Simulation summary

According to PBEsol on r²SCAN+rVV10 geometries, a free-standing HfO2 slab (parent phase: polar orthorhombic Pca21, orientation: (011), cation layers: 8) (bulk P ∥ c, 1 × [substitutional N_O on the +P face, H⁺(ads) on the −P face] per 37 Å² cell) (remark: not checked against measurements; the bare film is only metastable) has a reaction energy per pair of surface charges added to the bare film, consuming NH3 and releasing H2O (negative = favorable) of 0.221 eV.
At the HSE06 on r²SCAN+rVV10 geometries level, a free-standing Hf0.5Zr0.5O2 slab (parent phase: polar orthorhombic Pca21, orientation: (011), cation layers: 8) (polar axis c, Hf and Zr in alternate planes, with 1 × (O added as a peroxide) on each face per 37 Å² cell, faces named by its polarization as cut) (remark: not checked against measurements; the film left that phase as it relaxed, and what it became depends on the search; the bare film is only metastable) shows an energy to add oxygen from O2 to the adsorbate-free film as peroxide, per added atom (negative if downhill) of -0.686 eV.
At the LDA on r²SCAN+rVV10 geometries level, a free-standing (110) slab of tetragonal (P42/nmc) ZrO2 with 6 cation layers (hkl in the 3.6 × 3.6 × 5.2 Å cell setting, 1 NH3/26 Å² adsorbed on each face) (remark: not checked against measurements; the bare film is only metastable; it may have no barrier to the lower form; only metastable) shows an average adsorption energy E_ads per NH3 molecule, referenced to the clean slab (negative if favourable) of -1.685 eV.